Computed values

According to PBEsol+DMFT, orthorhombic CrB has a largest lasting moment of a d shell in the paramagnet of 0.203 μB, a largest instantaneous moment of a d shell of 1.872 μB and a mass enhancement of the quasiparticles of 1.257.
At the PBEsol+DMFT level, ZrTiZn4 (F-43m) (+0.75% biaxial strain in the (001) plane) shows a largest lasting moment of a d shell in the paramagnet of 1.136 μB, a largest instantaneous moment of a d shell of 1.979 μB and a mass enhancement of the quasiparticles of 1.694.
According to PBEsol+DMFT, VIr2Rh (P4/mmm) has a largest lasting moment of a d shell in the paramagnet of 0.131 μB, a largest instantaneous moment of a d shell of 1.822 μB and a mass enhancement of the quasiparticles of 1.113.
According to PBEsol+DMFT, Ru₂HfP₂ (#139) has a largest lasting moment of a d shell in the paramagnet of 0.007 μB, a largest instantaneous moment of a d shell of 1.426 μB and a mass enhancement of the quasiparticles of 1.059.
According to PBEsol+DMFT, Mo₃Ta₃Sb₂ (#155) has a largest lasting moment of a d shell in the paramagnet of 0.093 μB, a largest instantaneous moment of a d shell of 1.736 μB and a mass enhancement of the quasiparticles of 1.074.
According to PBEsol+DMFT, InGaAlVAs4 (Pm) (+2.4% uniaxial strain along [100]) has a largest lasting moment of a d shell in the paramagnet of 2.217 μB and a largest instantaneous moment of a d shell of 2.580 μB.
According to PBEsol+DMFT, hcp Co (-2% uniaxial strain along [1-100]) has a largest lasting moment of a d shell in the paramagnet of 0.625 μB, a largest instantaneous moment of a d shell of 1.578 μB and a mass enhancement of the quasiparticles of 1.992.
At the PBEsol+DMFT level, Nb3In (Pm-3n) (at 3 GPa) shows a largest lasting moment of a d shell in the paramagnet of 0.216 μB, a largest instantaneous moment of a d shell of 1.752 μB and a mass enhancement of the quasiparticles of 1.152.